Simulation summary

HSE06 gives a Ge atom (bonded to 3 O at 1.75 to 1.77 Å and 1 Ge at 2.51 Å; 1.4 Å from the defect's centre; 2.9 Å into the amorphous GeO2 from the interface) at an O vacancy (charge 0; 1.5 Å into the amorphous GeO2 from the interface) in a stack of GeO2/Ge(001) interface (remark: one small model of the interface) a ground-state IAO charge of Ge of 1.29 e.